Calculations on the InCl3 + HBr → InBrCl2 + HCl protolysis transition state in the gas phase (singlet pathway) with ωB97X-D3(BJ) yield a distance between the H and Cl atoms of the bond being made of 1.66 Å and a Mayer bond order between the bond-forming H and Cl atoms of 0.38.